Computed values

Calculations on Ag_4 on H-terminated Si(100)-(2×1), one H per dimer atom (lowest form found, unreacted with the surface) with r²SCAN+rVV10 (remark: this method missed its lab check; rests on an intact structure that is metastable against reacting with the surface; the flat form isn't level) yield a binding energy per atom relative to isolated adatoms (positive = bound) of 0.61 eV, a detachment energy of one atom to an isolated adatom of 1.11 eV, an E/atom above the bulk metal of 1.36 eV, a cohesive energy per atom of the adsorbed cluster, including its bonding to the surface, vs. free atoms (positive = bound) of 1.81 eV and an energy to split into supported clusters of 2 and 2 atoms of 0.87 eV. Calculations on a 4-atom W cluster on TiN(111), with a full layer of O in the places of the next N (lowest form found, unreacted with the surface) with RPBE (remark: the same calculation in r2SCAN+rVV10 missed its lab check; an idealized termination) yield a binding energy per atom relative to isolated adatoms (positive = bound) of 1.00 eV, an E/atom above the bulk metal of 3.13 eV and a cohesive energy per atom of the adsorbed cluster, including its bonding to the surface, vs. free atoms (positive = bound) of 4.53 eV.